Calculated properties

Compound  Symmetry  Method  Result
Ca2BiTaO6  Cmc21  r²SCAN  electron mass (along c) 0.50 m_e; electron mass (along a) 0.85 m_e; electron mass (along b) 9.3 m_e
Cs2PdI2Cl2  Cmmm  r²SCAN+rVV10  electron mass (along a) 0.24 m_e; electron mass (along b) 0.93 m_e; electron mass (along c) 24 m_e